Computed values

Within r2SCAN+rVV10, Ti2WMoS8 (Pmm2) is found to have a reflectance at 589 nm of 32.38 %, a refractive index at 589 nm of 3.497, a refractive index at 193 nm of 1.604 and an extinction coefficient at 193 nm of 2.155.
Within MACE-MPA-0 (machine-learned potential), Sr2Mo2CP2 (C2/m) (remark: without LO-TO splitting) is found to have a highest zone-center phonon of 638 cm-1.